{"formula": "Ga3PtLa", "sg": "I4mm", "xc": "PET-OMat-S (machine-learned potential)", "remark": "without LO-TO splitting", "highest zone-center phonon frequency [cm⁻¹]": 211}
{"formula": "C6H14CuN4O12", "sg": "P-1", "xc": "r²SCAN+D3(BJ)", "largest spin moment on one atom [μB]": 0.728}
{"formula": "WZ aluminum arsenide", "case": "uniaxial strain ε = +1% along [0001]", "xc": "rVV10", "hole mass (harmonic mean over directions) [m_e]": 0.240, "energy relative to the unstrained cell [meV/atom]": 0.947, "uniaxial stress, positive in tension [GPa]": 1.287}
{"formula": "ordered Ga0.25In0.75P0.5Sb0.5", "sg": "Amm2", "xc": "HISS", "computed smallest direct gap [eV]": 0.638, "hole mass (harmonic mean over directions) [m_e]": 0.131}